With r²SCAN+rVV10, we obtain for PtIrTe6 [R-3] a shear modulus of 36.5 GPa, a Young's modulus of 95.1 GPa, a Poisson ratio of 0.30, a density of 9.48 g/cm³, a hydrostatic bulk modulus of 79.8 GPa and a universal anisotropy index of 0.44.